DFT results

amorphous InGaZnO4 of low density (5.53 g/cm³), Zn atom (bonded to 4 O; 2.46 Å from the defect) at interstitial H (charge -1; as a hydroxyl; nearest metals Zn at 2.4 Å, Zn at 2.5 Å, Zn at 2.7 Å, In at 3.2 Å and Ga at 3.3 Å)
functional: LAK on r2SCAN geometries
remark: such values missed their lab check; a learned potential made the glass; it may ionize in a larger cell; metals trap two of the electrons, and in HSE06 such forms are almost never as stable as charge +1; includes a lasting rearrangement of the glass
quadrupole coupling C_Q of ⁶⁷Zn: 38.8 MHz